With r2SCAN+rVV10, we obtain for a neutral Ga atom on Si's site in H-covered Si(110) (1.25 nm² cell) a Hirshfeld charge of the Ga atom (in the top atomic layer) of 0.04 e, a Hirshfeld charge of the Ga atom (in the second atomic layer) of 0.00 e, a Hirshfeld charge of the Ga atom (in the third atomic layer) of -0.01 e, a Hirshfeld charge of the Ga atom (in the fourth atomic layer) of -0.01 e, a Hirshfeld charge of the Ga atom (in the sixth atomic layer) of -0.01 e and a Hirshfeld charge of the Ga atom (in the top atomic layer, without that site's H) of 0.13 e.